We ran r²SCAN-D4/SMD//B3LYP-D4 on Si–N bond cleavage by aqueous H2PO4⁻ in the silicon nitride cluster model Si(NHSiH3)3-NH2 (3 additional explicit water molecules, 1 M etchant, associative mechanism) (remark: this method missed its lab check) and found that its ΔGRC relative to isolated reactants (T = 25 °C) is 7.3 kJ/mol, its activation free energy from the separated reactants to the first transition state (Si–O bond formation) at 25 °C is 33.7 kJ/mol, its ΔG(separated reactants → intermediate adduct) at 25 °C is -13.2 kJ/mol, its Gibbs energy at 25 °C of the second transition state, where the silicon–nitrogen bond breaks, referenced to infinitely separated reactants is -8.8 kJ/mol and its ΔGPC relative to isolated reactants (T = 25 °C) is -62.9 kJ/mol. We ran PBE0-D3(BJ)/SMD//B3LYP-D4 on the aqueous cleavage of the Si-N bond of Si(OSiH3)2(OH)-NHSiH3 (a cluster model of silicon oxynitride) by water (3 further explicit waters, in pure water, associative path) (remark: this method missed its lab check) and found that its ΔGRC relative to isolated reactants (T = 25 °C) is 7.6 kJ/mol, its activation free energy from the separated reactants to the first transition state (Si–O bond formation) at 25 °C is 53.1 kJ/mol, its G(first intermediate, adduct) − G(separated reactants) at 25 °C is 51.2 kJ/mol, its Gibbs energy ΔG of the 2nd intermediate (addition complex) relative to the infinitely separated reactants at 25 °C is 76.5 kJ/mol, its Gibbs energy of the third reaction intermediate (adduct) minus the summed Gibbs energies of the individual reactants at 25 °C is 25.9 kJ/mol and its ΔGPC relative to isolated reactants (T = 25 °C) is -20.2 kJ/mol. When water-induced Ga–As bond scission in aqueous Ga(OH)2(H2O)-AsH2 (a molecular model of GaAs) (neat H₂O, hydrolytic route, 3 added explicit H₂O) is calculated with ωB97M-V/SMD//B3LYP-D4 (remark: this method missed its lab check; includes the metal's uptake of water; the metal may hold too few waters), the ΔGRC relative to isolated reactants (T = 25 °C) is 0.4 kJ/mol, the ΔG‡ of the first step (H transfer) measured from the separated reactants at 25 °C is 76.9 kJ/mol, the G_rel of the intermediate (bond retained, no new ligand but H₂O on the metal, T = 25 °C, isolated reactants as zero) is 30.1 kJ/mol and the ΔGPC relative to isolated reactants (T = 25 °C) is 1.5 kJ/mol. We ran DLPNO-CCSD(T)/CBS//B3LYP-D4 plus ωB97M-V/SMD solvation on the aqueous cleavage of the Si-Si bond of SiF3-SiH3 (a cluster model of silicon) by HF2⁻ (3 further explicit waters, etchant at 1 mol/L, associative path) (remark: this method missed its lab check) and found that its ΔGRC relative to isolated reactants (T = 25 °C) is 20.1 kJ/mol, its G(first intermediate, adduct) − G(separated reactants) at 25 °C is -9.3 kJ/mol, its Gibbs free energy ΔG at 25 °C of the second transition state, in which the Si–F bond forms and hydrogen is transferred, referenced to infinitely separated reactants is 17.9 kJ/mol, its Gibbs energy ΔG of the 2nd intermediate (addition complex) relative to the infinitely separated reactants at 25 °C is 6.6 kJ/mol, its Gibbs energy of the third transition state relative to the separated reactants (Si-Si breaks and H transfer, 25 °C) is 57.4 kJ/mol and its ΔGPC relative to isolated reactants (T = 25 °C) is -154.7 kJ/mol. We ran ωB97M-V/C-PCM//B3LYP-D4 on the aqueous cleavage of the Si-O bond of Si(OH)3-OSiH3 (a cluster model of SiO2) by OH⁻ with N(CH3)4⁺ (3 further explicit waters, etchant at 1 mol/L, its parts already together, associative path) (remark: this method missed its lab check) and found that its ΔGRC relative to isolated reactants (T = 25 °C) is -29.4 kJ/mol, its activation free energy from the separated reactants to the first transition state (Si–O bond formation) at 25 °C is 21.4 kJ/mol, its ΔG(separated reactants → intermediate adduct) at 25 °C is -5.7 kJ/mol, its Gibbs energy at 25 °C of the second transition state, where the silicon–oxygen bond breaks, referenced to infinitely separated reactants is 12.8 kJ/mol and its ΔGPC relative to isolated reactants (T = 25 °C) is -33.8 kJ/mol. We ran PBE0-D3(BJ)/SMD//B3LYP-D4 on Si–O bond cleavage in Si(OH)2F-OSiH3 (a cluster model of SiO2) by aqueous NH2OH attacking through its O atom (3 additional explicit water molecules, 1 M etchant, associative mechanism) (remark: this method missed its lab check) and found that its ΔGRC relative to isolated reactants (T = 25 °C) is 5.6 kJ/mol, its activation free energy from the separated reactants to the first transition state (Si–O bond formation) at 25 °C is 36.5 kJ/mol, its G(first intermediate, adduct) − G(separated reactants) at 25 °C is 15.3 kJ/mol, its Gibbs free energy change from the isolated reactants to the second transition state (hydrogen transfer) at 25 °C is 68.2 kJ/mol, its Gibbs energy ΔG of the 2nd intermediate (addition complex) relative to the infinitely separated reactants at 25 °C is 69.6 kJ/mol and its Gibbs free energy of TS3 (Si-O bond cleavage) relative to the separated reactants at 25 °C is 79.9 kJ/mol. We ran r²SCAN-D4/SMD//B3LYP-D4 on the reaction of H3PO4 with Al(OH)2(H2O)–NHAl(OH)2(H2O) (model compound for AlN) that cleaves the Al–N linkage in aqueous solution (3 additional explicit water molecules, 1 M etchant, pathway in which the metal first binds the incoming group) (remark: this method missed its lab check; includes the metal's uptake of water; the metal may hold too few waters; forms with a further bridge, which can be much lower, were left out) and found that its ΔGRC relative to isolated reactants (T = 25 °C) is -28.7 kJ/mol, its activation free energy from the separated reactants to the first transition state (Al–O bond formation) at 25 °C is -14.9 kJ/mol, its G(intermediate) − G(separated reactants) at 25 °C (bond intact, new non-aqua ligand on the metal) is -65.8 kJ/mol, its Gibbs energy at 25 °C of the second transition state, where the aluminum–nitrogen bond breaks, referenced to infinitely separated reactants is -15.2 kJ/mol and its ΔGPC relative to isolated reactants (T = 25 °C) is -99.1 kJ/mol. We ran ωB97M-V/SMD//B3LYP-D4 on the aqueous oxidation of the Ge-H bond of GeH(GeH3)2-H (a cluster model of germanium) by H2O2 (3 further explicit waters, etchant at 1 mol/L, one-step oxidation) (remark: this method missed its lab check) and found that its ΔGRC relative to isolated reactants (T = 25 °C) is 27.7 kJ/mol and its ΔGPC relative to isolated reactants (T = 25 °C) is -336.5 kJ/mol. When the aqueous cleavage of the Si-O bond of Si(OH)2(O⁻)-OSiH3 (a cluster model of SiO2 in an alkali) by HF (3 additional explicit water molecules, 1 M etchant, associative mechanism) is calculated with ωB97M-V/SMD//B3LYP-D4 (remark: this method missed its lab check), the ΔGRC relative to isolated reactants (T = 25 °C) is -45.9 kJ/mol, the activation free energy from the separated reactants to the first transition state (Si–F bond formation) at 25 °C is -28.1 kJ/mol, the ΔG(separated reactants → intermediate adduct) at 25 °C is -37.2 kJ/mol, the Gibbs energy at 25 °C of the second transition state, where the silicon–oxygen bond breaks, referenced to infinitely separated reactants is -2.1 kJ/mol and the ΔGPC relative to isolated reactants (T = 25 °C) is -33.8 kJ/mol. We ran PBE0-D3(BJ)/SMD//B3LYP-D4 on the reaction of H3PO4 with In(OH)2(H2O)–NH2 (model compound for InN) that cleaves the In–N linkage in aqueous solution (3 additional explicit water molecules, 1 M etchant, pathway in which the metal first binds the incoming group) (remark: this method missed its lab check; includes the metal's uptake of water; the metal may hold too few waters) and found that its ΔGRC relative to isolated reactants (T = 25 °C) is -41.9 kJ/mol, its activation free energy from the separated reactants to the first transition state (In–O bond formation) at 25 °C is -31.2 kJ/mol, its G(intermediate) − G(separated reactants) at 25 °C (bond intact, new non-aqua ligand on the metal) is -68.8 kJ/mol, its Gibbs energy at 25 °C of the second transition state, where the indium–nitrogen bond breaks, referenced to infinitely separated reactants is -9.0 kJ/mol and its ΔGPC relative to isolated reactants (T = 25 °C) is -51.7 kJ/mol. We ran PBE0-D3(BJ)/SMD//B3LYP-D4 on the aqueous cleavage of the Ge-O bond of GeH2(SiH3)-OH (a cluster model of SiGe) by OH⁻ (3 further explicit waters, etchant at 1 mol/L, associative path) (remark: this method missed its lab check) and found that its ΔGRC relative to isolated reactants (T = 25 °C) is 9.8 kJ/mol, its Gibbs free energy of the first transition state (Ge-O bond formation and H transfer) relative to the separated reactants at 25 °C is 40.8 kJ/mol, its ΔG(separated reactants → intermediate adduct) at 25 °C is 34.7 kJ/mol, its G_rel of transition state 2 (H transfer and Ge–O bond rupture, 25 °C, zero at the isolated reactants) is 39.8 kJ/mol and its ΔGPC relative to isolated reactants (T = 25 °C) is 12.7 kJ/mol. When the aqueous cleavage of the Al-F bond of AlF2(H2O)3-F by F⁻ (3 additional explicit water molecules, 1 M etchant, pathway in which the metal first binds the incoming group) is calculated with LC-ωPBE-D3(BJ)/SMD//B3LYP-D4 (remark: this method missed its lab check), the ΔGRC relative to isolated reactants (T = 25 °C) is -0.6 kJ/mol, the activation free energy from the separated reactants to the first transition state (Al–F bond formation) at 25 °C is 28.8 kJ/mol, the G(intermediate) − G(separated reactants) at 25 °C (bond intact, new non-aqua ligand on the metal) is -14.1 kJ/mol, the Gibbs energy at 25 °C of the second transition state, where the aluminum–fluorine bond breaks, referenced to infinitely separated reactants is 28.3 kJ/mol and the ΔGPC relative to isolated reactants (T = 25 °C) is 0.3 kJ/mol. When the aqueous cleavage of the Si-O bond of Si(OH)2-O in the ring Si(OH)2O(SiH2O)2 (a cluster model of strained SiO2) by water (associative route in pure H₂O, 3 explicit waters in addition to the reactants) is calculated with ωB97M-V/C-PCM//B3LYP-D4 (remark: this method missed its lab check), the ΔGRC relative to isolated reactants (T = 25 °C) is 14.4 kJ/mol, the activation free energy from the separated reactants to the first transition state (Si–O bond formation) at 25 °C is 48.3 kJ/mol, the G(first intermediate, adduct) − G(separated reactants) at 25 °C is 49.5 kJ/mol, the Gibbs energy ΔG of the 2nd intermediate (addition complex) relative to the infinitely separated reactants at 25 °C is 87.4 kJ/mol and the ΔGPC relative to isolated reactants (T = 25 °C) is 9.4 kJ/mol. When the aqueous-phase hydrolysis of the Ga-N linkage by H3O⁺ in the Ga(OH)2(H2O)-NHGa(OH)2(H2O) cluster representing GaN (microsolvated by 3 additional H2O, c(etchant) = 1 mol/L, bond hydrolysis) is calculated with PBE0-D3(BJ)/SMD//B3LYP-D4 (remark: this method missed its lab check; includes the metal's uptake of water; the metal may hold too few waters; forms with a further bridge, which can be much lower, were left out), the ΔGRC relative to isolated reactants (T = 25 °C) is -24.3 kJ/mol, the activation free energy ΔG‡ for breaking the Ga-N bond at 25 °C (referenced to infinitely separated reactants) is 35.9 kJ/mol and the ΔGPC relative to isolated reactants (T = 25 °C) is -53.8 kJ/mol. When the aqueous oxidation of the Si-H bond of Si(OSiH3)(SiH3)(OH)-H (a cluster model of silicon with oxygen) by HO2⁻ (stepwise oxidation mechanism, 3 additional explicit waters, etchant concentration 1 mol/L) is calculated with DLPNO-CCSD(T)/CBS//B3LYP-D4 plus ωB97M-V/SMD solvation (remark: this method missed its lab check), the ΔGRC relative to isolated reactants (T = 25 °C) is -16.5 kJ/mol, the activation free energy from the separated reactants to the first transition state (Si–O bond formation) at 25 °C is 25.6 kJ/mol, the ΔG(separated reactants → intermediate adduct) at 25 °C is -6.4 kJ/mol, the ΔG(TS2) vs. separated reactants (H–O forming, Si–H and O–O breaking, 25 °C) is 26.8 kJ/mol and the ΔGPC relative to isolated reactants (T = 25 °C) is -471.6 kJ/mol. We ran LC-ωPBE-D3(BJ)/SMD//B3LYP-D4 on the aqueous oxidation of the Si-Si bond of SiH(OSiH3)2-SiH3 (a cluster model of silicon's native oxide) by H2O2 (stepwise oxidation mechanism, 3 additional explicit waters, etchant concentration 1 mol/L) (remark: this method missed its lab check) and found that its ΔGRC relative to isolated reactants (T = 25 °C) is 36.9 kJ/mol, its ΔG(separated reactants → intermediate adduct) at 25 °C is 71.7 kJ/mol, its free energy of the second transition state (Si–O bond forming, Si–Si and O–O bonds breaking, hydrogen transfer) with respect to the isolated reactants at 25 °C is 128.2 kJ/mol and its ΔGPC relative to isolated reactants (T = 25 °C) is -506.5 kJ/mol. When W–O scission by 2 HF(aq) in the WO2(OH)-OWO2OH cluster representing WO3 (extra explicit H2O: 3, etchant: 1 mol/L, preassociated, pathway: metal binds incoming ligand first) is calculated with PBE0-D3(BJ)/SMD//B3LYP-D4 (remark: this method missed its lab check; includes the metal's uptake of water; the metal may hold too few waters; forms with a further bridge, which can be much lower, were left out), the ΔGRC relative to isolated reactants (T = 25 °C) is -1.0 kJ/mol, the ΔG of the first intermediate (bond unbroken, new non-aqua ligand on the metal) vs. separated reactants at 25 °C is -35.4 kJ/mol, the relative Gibbs energy of TS2 (3 H transfers, 25 °C, separated reactants = 0) is 15.5 kJ/mol, the relative Gibbs energy ΔG of INT2 (bond uncleaved, incoming non-water group bound to the metal, 25 °C, separated reactants as zero) is 1.2 kJ/mol and the ΔGPC relative to isolated reactants (T = 25 °C) is 1.1 kJ/mol. When the breaking of the Si-Ge bond in a cluster model of SiGe, Si(GeH3)F2-GeH3, on reaction with HF2⁻ in the aqueous phase (3 additional explicit water molecules, 1 M etchant, associative mechanism) is calculated with r²SCAN-D4/SMD//B3LYP-D4 (remark: this method missed its lab check), the ΔGRC relative to isolated reactants (T = 25 °C) is 22.7 kJ/mol, the G(first intermediate, adduct) − G(separated reactants) at 25 °C is -0.6 kJ/mol, the Gibbs free energy ΔG at 25 °C of the second transition state, in which the Si–F bond forms and hydrogen is transferred, referenced to infinitely separated reactants is 28.0 kJ/mol, the Gibbs energy ΔG of the 2nd intermediate (addition complex) relative to the infinitely separated reactants at 25 °C is 2.5 kJ/mol, the Gibbs free energy of TS3 (Si-Ge bond cleavage) relative to the separated reactants at 25 °C is 30.3 kJ/mol and the Gibbs free energy change ΔG from the free reactants to the 3rd intermediate (bond broken, central atom bearing a new group) at 25 °C is -7.9 kJ/mol. We ran LC-ωPBE-D3(BJ)/SMD//B3LYP-D4 on Si–O bond scission by H3PO4 in water for the SiH3–OSiH3 cluster model of hydrogen silsesquioxane (HSQ) (explicit solvation by 3 extra waters, 1 molar etchant, direct channel, not via an adduct) (remark: this method missed its lab check) and found that its ΔGRC relative to isolated reactants (T = 25 °C) is 31.8 kJ/mol, its Gibbs free energy of the transition state (Si–O formation, Si–O cleavage and 3 H transfers) relative to the separated reactants at 25 °C is 59.1 kJ/mol and its ΔGPC relative to isolated reactants (T = 25 °C) is 24.2 kJ/mol. When water-induced In–O bond scission in aqueous InF2(H2O)-OIn(OH)2(H2O) (a molecular model of In2O3) (neat H₂O, hydrolytic route, 3 added explicit H₂O) is calculated with PBE0-D3(BJ)/SMD//B3LYP-D4 (remark: this method missed its lab check; includes the metal's uptake of water; the metal may hold too few waters; forms with a further bridge, which can be much lower, were left out), the ΔGRC relative to isolated reactants (T = 25 °C) is -49.2 kJ/mol, the activation free energy ΔG‡ for breaking the In-O bond at 25 °C (referenced to infinitely separated reactants) is -5.7 kJ/mol and the ΔGPC relative to isolated reactants (T = 25 °C) is -29.5 kJ/mol. We ran PBE0-D3(BJ)/SMD//B3LYP-D4 on Si-Si bond cleavage in SiH2(SiH3)-SiH3 (a cluster model of silicon) by HF in aqueous solution (no further explicit waters, etchant at 1 mol/L, direct path with no adduct) (remark: this method missed its lab check) and found that its ΔGRC relative to isolated reactants (T = 25 °C) is 17.4 kJ/mol, its Gibbs energy of the transition state relative to the separated reactants (Si-F forms, Si-Si breaks and H transfer, 25 °C) is 188.5 kJ/mol and its ΔGPC relative to isolated reactants (T = 25 °C) is -58.5 kJ/mol. When the aqueous cleavage of the Zn-O bond of Zn(OH)(H2O)2-OZn(OH)(H2O)2 (a cluster model of an oxide of In, Ga, Zn or Sn, such as IGZO or ITO) by water (neat H₂O, hydrolytic route, 3 added explicit H₂O) is calculated with ωB97M-V/C-PCM//B3LYP-D4 (remark: this method missed its lab check; includes the metal's uptake of water; the metal may hold too few waters; forms with a further bridge, which can be much lower, were left out), the ΔGRC relative to isolated reactants (T = 25 °C) is -16.9 kJ/mol, the activation free energy ΔG‡ for breaking the Zn-O bond at 25 °C (referenced to infinitely separated reactants) is 18.3 kJ/mol and the ΔGPC relative to isolated reactants (T = 25 °C) is 0.2 kJ/mol. We ran PBE0-D3(BJ)/SMD//B3LYP-D4 on the oxidation of the Ge–H bond in the SiGe cluster model GeH(SiH3)2–H by H2O2 in aqueous solution (3 extra explicit waters, c(etchant) = 1 mol/L, oxidation in one step) (remark: this method missed its lab check) and found that its ΔGRC relative to isolated reactants (T = 25 °C) is 28.5 kJ/mol, its Gibbs free energy of activation relative to the separated reactants at 25 °C (Ge–O and H–O forming, Ge–H and O–O breaking, 4 H transferred) is 126.6 kJ/mol and its ΔGPC relative to isolated reactants (T = 25 °C) is -330.0 kJ/mol. When water-induced Ga–P bond scission in aqueous Ga(OH)2(H2O)-PH2 (a molecular model of GaP) (no further explicit waters, etchant at 1 mol/L, hydrolysis) is calculated with ωB97M-V/SMD//B3LYP-D4 (remark: this method missed its lab check; includes the metal's uptake of water; the metal may hold too few waters), the ΔGRC relative to isolated reactants (T = 25 °C) is 4.7 kJ/mol, the Gibbs energy of the first transition state relative to the separated reactants (2 H transfers, 25 °C) is 87.4 kJ/mol, the G_rel of the intermediate (bond retained, no new ligand but H₂O on the metal, T = 25 °C, isolated reactants as zero) is 18.0 kJ/mol and the ΔGPC relative to isolated reactants (T = 25 °C) is 6.2 kJ/mol.